Ti-Ni-Ga compound Ti2Ni2Ga in #127
functional: r²SCAN
distance between nearest nickel atoms: 2.43 angstrom
closest Ti–Ni contact distance: 2.44 angstrom
closest Ni–Ga contact distance: 2.64 angstrom

S3Se2Y6 in #166
functional: r²SCAN
closest Y–S contact distance: 2.75 angstrom
closest Y–Se contact distance: 2.87 angstrom

Mg2ZrRh4Ge in P4/mmm
functional: r²SCAN
closest Mg–Rh contact distance: 2.64 angstrom
closest Rh–Ge contact distance: 2.64 angstrom
closest Zr–Rh contact distance: 2.75 angstrom

Mg-Au-In compound Mg12AuIn3 in #123
functional: r²SCAN
closest Mg–Au contact distance: 2.97 angstrom
distance between nearest magnesium atoms: 2.97 angstrom
closest Mg–In contact distance: 3.12 angstrom

TlCa2TaO6 (thallium calcium tantalum oxide) in #146
functional: r²SCAN
closest Ta–O contact distance: 1.94 angstrom
closest Tl–O contact distance: 2.18 angstrom
closest Ca–O contact distance: 2.29 angstrom

SrCu2GeS4 in Pmn21
functional: r²SCAN
closest Ge–S contact distance: 2.22 angstrom
closest Cu–S contact distance: 2.30 angstrom
closest Sr–S contact distance: 2.85 angstrom

CsTlMo2O8 in P-3m1
functional: r²SCAN
closest Mo–O contact distance: 1.72 angstrom
closest Tl–O contact distance: 2.21 angstrom
closest Cs–O contact distance: 3.24 angstrom

NaTl2TmF6 in C2/m
functional: r²SCAN
closest Tm–F contact distance: 2.13 angstrom
closest Na–F contact distance: 2.27 angstrom
closest Tl–F contact distance: 2.84 angstrom

Rb2ZnPu3O12 (rubidium zinc plutonium oxide) in #166
functional: r²SCAN
closest Pu–O contact distance: 1.85 angstrom
closest Zn–O contact distance: 2.06 angstrom
closest Rb–O contact distance: 3.23 angstrom

La2NpPuN6 in P21/c
functional: r²SCAN
closest Pu–N contact distance: 1.93 angstrom
closest Np–N contact distance: 2.05 angstrom
closest La–N contact distance: 2.46 angstrom

CsRb2RuCl6 (cesium rubidium ruthenium chloride) in #166
functional: r2SCAN+rVV10
closest Ru–Cl contact distance: 2.37 angstrom
closest Rb–Cl contact distance: 3.26 angstrom
closest Cs–Cl contact distance: 3.36 angstrom

Lu5Re2C7 (lutetium rhenium carbide) in #65
functional: r²SCAN
distance between nearest carbon atoms: 1.35 angstrom
closest Re–C contact distance: 2.03 angstrom
closest Lu–C contact distance: 2.31 angstrom

La-Au-Zn-Ga compound La2Au4ZnGa3 in #115
functional: r²SCAN
closest Au–Ga contact distance: 2.52 angstrom
closest Au–Zn contact distance: 2.60 angstrom
closest La–Au contact distance: 3.40 angstrom

Eu2FK5O13Si4 in #11
functional: r²SCAN
closest Si–O contact distance: 1.60 angstrom
closest Eu–O contact distance: 2.24 angstrom
closest Eu–F contact distance: 2.49 angstrom
closest K–F contact distance: 2.65 angstrom
closest K–O contact distance: 2.75 angstrom

Mg-Pt-Ga compound MgPt3Ga3 in #148
functional: r²SCAN
closest Pt–Ga contact distance: 2.51 angstrom
closest Mg–Pt contact distance: 2.74 angstrom

H4MoNNiSe4 in #1
functional: r2SCAN+rVV10
closest N–H contact distance: 1.03 angstrom
closest Ni–Se contact distance: 2.32 angstrom
closest Mo–Se contact distance: 2.33 angstrom